Simulation summary

Within SCAN+rVV10, SrGeV₂O₈(110) surface in C2/m, monoclinic (9.2 Å film) is found to have an ionization potential (IP) of 8.5 eV.
The (010) surface of LiO₃ (lithium ozonide) in Imm2, orthorhombic (9.9 Å film) was studied in HSE06 hybrid DFT (remark: doubtful: it includes the strain energy of another functional's geometry), where its surface energy γ equals 0.4 J m⁻².
Within SCAN, ordered Mg₀.₅Cd₀.₅S(100) surface in Pna2₁, orthorhombic (7.1 Å film) is found to have an electron affinity of 3.7 eV.
A neutral vacant C site (site 3 of 4) in TiZr₆C₇ in R-3m, rhombohedral (42-atom cell) was studied in r2SCAN meta-GGA, where its DOS near EF (about ±0.4 eV) equals 0.146 states/eV per atom.
Within optPBE-vdW, As-site S in Ga₃CuAs₂Te₂ in P-4m2, tetragonal (1 in 8) (remark: doubtful) is found to have an energy of substitution of -0.1 eV.
Within r2SCAN meta-GGA, neutral antisite Se on the S sublattice (site 4 of 5) in a sheet of Sn₄GeS₅Se₅ (30-atom cell) (remark: doubtful) is found to have an electron affinity of 5.6 eV.
Bi₂Ni(110) surface in Pa-3, cubic (9.2 Å film) was studied in DFT-LDA, where its work function φ equals 4.2 eV.
PdPtCa₂ in Fm-3m, cubic was studied in SevenNet-l3i5 (machine-learned potential), where its cell volume per atom equals 22 Å^3/atom.
NiPtTa₄(101) surface in P4/mcc, tetragonal (5.9 Å film) was studied in WC (remark: doubtful: it includes the strain energy of another functional's geometry), where its surface energy γ equals 3.0 J m⁻².
The (11-20) surface of Pr₂O₂S (praseodymium oxysulfide) in P-3m1, trigonal (3.9 Å film) was studied in DFT (PBEsol), where its work function φ equals 2.7 eV.
Within DD-RSH-CAM, a neutral H vacancy in Li2SrAsH in Cmcm (40-atom cell) is found to have a calculated largest gap near EF of 1.432 eV, a calculated electronic gap between occupied and empty levels of 1.432 eV, a total spin moment per cell of 1 μ_B and a largest single-site spin moment (m_max) of 0.058 μ_B.
Within r2SCAN meta-GGA, SnPb₄S₅(110) surface in I4/m, tetragonal (6.6 Å film) is found to have an electron affinity of 3.1 eV.
RhRb₃H₆(110) surface in Fm-3m, cubic (9.1 Å film) was studied in MS0, where its electron affinity equals 1.5 eV.
Within r2SCAN meta-GGA, RhCr₈ in I4/mmm, tetragonal is found to have a DOS near EF (about ±0.2 eV) of 0.910 states/eV per atom.
Within r2SCAN meta-GGA, Ge-site Si in ZnY₆GeN₈ in P-42m, tetragonal (1 in 4) is found to have a length of lattice vector a of 5.097 Å, a lattice parameter c of 10.08 Å, a ⟨d⟩ from the doped site to its 4 NNs of 1.813 Å and a volume change per atom of -0.591 %.
AlGaSrSe₄(100) surface in P4/nbm, tetragonal (3.8 Å film) was studied in HSE06 hybrid DFT, where its mean NN distance equals 2.518 Å, its film thickness (nucleus to nucleus) equals 2.425 Å and its shortest interatomic distance d_min equals 2.403 Å.
Within r2SCAN meta-GGA, neutral antisite Sb on the Ti sublattice in V₅TiSb₂ in P-4m2, tetragonal (32-atom cell) is found to have a DOS near EF (about ±0.4 eV) of 0.819 states/eV per atom.
ZnNi₆Hf in P-6m2, hexagonal was studied in MACE-MPA-0 (machine-learned potential), where its C44 equals 55.74 GPa, its isotropic Poisson ratio (VRH) equals 0.338, its longitudinal sound velocity vl (polycrystalline) equals 4.957 km/s, its S-wave velocity of the polycrystalline material equals 2.450 km/s and its θD from elastic constants equals 355.1 K.
Within DFT (PBEsol), Zn₄ScLa₃(110) surface in P4/mmm, tetragonal (7.4 Å film) (remark: doubtful) is found to have a DOS near EF (about ±0.2 eV) of 1.033 states/eV per atom.
InAlPSb in Cm was studied in DFT (PBEsol), where its calculated E_gap equals 0.5 eV.
Within HSE06 hybrid DFT, a (101) film of Ta3WMn2 (about 12 Å thick ({310} on the underlying cubic axes), with Fe for the outermost Mn) is found to have a calculated E_gap of 0.0 eV.
Within r2SCAN meta-GGA, BiAgPdNi₅ in Amm2, orthorhombic is found to have a cell volume per atom of 14 Å^3/atom.
In₅NP₂Sb₂(11-20) surface in R3m, rhombohedral (6.3 Å film) was studied in HSEsol (remark: doubtful: the cells may differ in a second way, such as a distortion that only some of them made, so their differences needn't come from the stated change), where its calculated direct gap Eg,dir equals 1.137 eV.
A neutral I vacancy (next to 1 Cs, 3 In and 2 Tl) in CsTlIn2I4 in P2/m (32-atom cell) was studied in r2SCAN0, where its calculated largest gap near EF equals 1.624 eV, its calculated electronic gap between occupied and empty levels equals 1.318 eV, its total spin moment per cell equals 1 μ_B and its largest single-site spin moment (m_max) equals 0.170 μ_B.